Compound, Space group, Theory, Remark, Calculated band gap [eV]
Ga2Sr3As4, C2/m, HSE06 hybrid DFT, -, 0.15
CsReBrCl3, Ama2, HSE06 hybrid DFT, -, 1.84
MnSmTeO6, Cc, HSE06 hybrid DFT, 4f levels left out, 2.89
Mo2Ra3O6N2, R-3m, HSE06 hybrid DFT, -, 4.40
RbMoO5PCl, P4/nmm, HSE06 hybrid DFT, -, 2.85
Co7Mn9, Pm-3m, r2SCAN meta-GGA, -, 0.00
Ni4Th3Si4, Immm, r2SCAN meta-GGA, -, 0.00
AgIrSr2C, P4/mmm, r2SCAN meta-GGA, -, 0.00
Rb2KC2O6, C2/m, HSE06 hybrid DFT, -, 0.11
CsKZn2Cl6, C2/c, HSE06 hybrid DFT, -, 5.80
UPa3Rb4O12, Im-3m, HSE06 hybrid DFT, -, 4.02
ordered ZnGeAs0.5P1.5, C2, HSE06 hybrid DFT, -, 1.80